vanadium sesquioxide (Iba2, No. 45) | r2SCAN+U | magnetic moment: 0.00 μB per atom
AgMg3Sc4 (P4/mmm, No. 123) | r2SCAN | magnetic moment: 0.00 μB per atom